{"compound": "Ca4Pd3Si", "space_group": "Pmm2", "method": "DFT-r2SCAN", "average Bader volume per Ca atom [Å³]": 15.3, "average Bader volume per Pd atom [Å³]": 33.8, "average Bader volume per Si atom [Å³]": 30.8}
{"compound": "orthorhombic La₄SbTe₃", "space_group": "Cmmm, No. 65", "method": "r²SCAN+rVV10", "nearest-neighbour La–Sb distance [Å]": 3.20, "nearest-neighbour La–Te distance [Å]": 3.24}
{"compound": "Ba2In4GaSn3", "space_group": "P-4m2", "method": "DFT-r2SCAN", "cell volume per atom [Å^3/atom]": 30.6}
{"compound": "orthorhombic RbNa₈Ga₃P₆", "space_group": "Pnma, No. 62", "method": "DFT-r2SCAN", "V_zz at the Rb nucleus [×10²¹ V/m²]": 3.85, "(V_xx − V_yy)/V_zz at the Rb site": 0.15, "Rb quadrupolar coupling constant C_Q (absolute value) [MHz]": 12.4, "maximum rubidium nuclear quadrupole resonance (NQR) frequency [MHz]": 6.24}
{"compound": "monoclinic Na₂CaPuO₄", "space_group": "P2/m, No. 10", "method": "DFT-r2SCAN", "total magnetic moment per atom [μB per atom]": 0.00}
{"compound": "orthorhombic Sr₂Pd₂In", "space_group": "Immm, No. 71", "method": "DFT-r2SCAN", "on-site magnetic moment m_Pd [μB]": 0.04, "on-site magnetic moment m_In [μB]": 0.04}
{"compound": "rhombohedral Cs₃K₃CaBr₈", "space_group": "R3̄m, No. 166", "method": "DFT-r2SCAN", "non-SOC r2SCAN band gap [eV]": 5.08}
{"compound": "monoclinic Y₆BiP₃S₂", "space_group": "C2/m, No. 12", "method": "DFT-r2SCAN", "reflectivity (450 nm) [%]": 31, "reflectivity (550 nm) [%]": 26, "reflectivity (633 nm) [%]": 24, "reflectivity (650 nm) [%]": 23}